When cubic pyrochlore Ca<sub>2</sub>Ta<sub>2</sub>O<sub>7</sub> (+1.6% [111] uniaxial strain) is calculated with DFT (PBEsol), the calculated E<sub>g</sub> is 2.34 eV.
We ran AM05 on rhombohedral intermetallic Nb<sub>2</sub>Ru<sub>3</sub>Sn<sub>2</sub> [No. 160] (remark: doubtful: the gap is so narrow that the bands may be crossed or inverted) and found that its calculated E<sub>g</sub> is 0.04 eV.
We ran WC on rhombohedral palladium platinum antimonide PdPt<sub>2</sub>Sb<sub>2</sub> [No. 166] and found that its DOS near E<sub>F</sub> (about ±0.2 eV) is 0.376 states/eV per atom.
In the lab, unstrained Ti2O (anti-CdI2 type, P-3m1) shows a = 2.959 Å (298 K). In the lab, unstrained Ti2O (hexagonal, P-3m1) shows a density of 5 g/cm³ (X-ray density). We ran DFT (r2SCAN) on anti-CdI2-type Ti<sub>2</sub>O [No. 164] (-0.5% [0001] uniaxial strain) and found that its lattice parameter a is 2.961 angstrom, its lattice constant c is 4.796 angstrom, its theoretical density is 5.096 g/cm³, its mean distance to the closest neighbouring atom is 2.142 angstrom, its distance from oxygen to the closest atom in its first coordination shell is 2.142 angstrom and its longest O bond length in the first coordination shell is 2.142 angstrom.
As measured, unstrained CaTiO3 (perovskite, Pnma) has a refractive index of 2.34 (mean index). When tetragonal CaTiO<sub>3</sub> (shear strain of +2.25% between the [100] and [001] directions) is calculated with HSE06+BSE, the binding energy of the lowest zero-momentum exciton is 0.490 eV and the 589 nm refractive index with excitonic contributions included is 2.475.
We ran LAK on In4P2BiSb [Pm] (Pm order with 83% unlike pairs) (remark: doubtful: it includes the strain energy of another functional's geometry) and found that its energy relative to the ordered Pmm2 structure is 0.494 meV atom⁻¹.
When monoclinic strontium magnesium zinc antimonide Sr<sub>4</sub>MgZnSb<sub>4</sub> [No. 8] ((001)-plane biaxial strain: +1.5%) is calculated with DFT (r2SCAN), the calculated minimum direct band gap is 1.029 eV.
When tetragonal silver nickel vanadium sulfide AgNi<sub>2</sub>VS<sub>4</sub> [No. 111] is calculated with DFT (PBEsol), the DOS near E<sub>F</sub> (about ±0.2 eV) is 0.806 states/eV per atom, the spin polarisation of the electronic states near the Fermi level is -45.44 % and the max. atomic spin moment m<sub>s</sub> is 0.495 Bohr magnetons.